GGA-PBEsol run on LaIrZn(001) slab [Pnma, no. 62], 12.3 Å thick finished: surface energy = 1.31 J/m²